Computed values

Q: What does hybrid DFT (HSE06) give for interstitial O near the interface of SiO2 on Si(001) under 1.5% biaxial compression (6.0 Å into the amorphous SiO2 from interface 1, bonded to 2 Si at charge 0, bonded to 2 Si at charge -2) (remark: one site in one model; shallow levels aren't counted; probably a metastable form; the defect moves or rebonds away from this site; its depth differs with its charge)?
A: The defect charge stable across the Si bandgap is -2 e.